First-principles data

Calculations on the (20-3) surface of Bi2Ti2O7 in Cc with r2SCAN (remark: perhaps lowered by a distortion) yield a surface energy γ of 0.81 J/m2. Calculations on the (110) surface of TlPbZrTaO6 in Aem2 with r2SCAN yield a surface energy γ of 0.97 J/m2. Calculations on the (0001) surface of HfGeCl6 in R3 with r2SCAN yield a surface energy γ of 0.02 J/m2. With r2SCAN, we obtain for the Cu₂P₂Si (101) surface in I-42d a surface energy γ of 0.70 J/m2.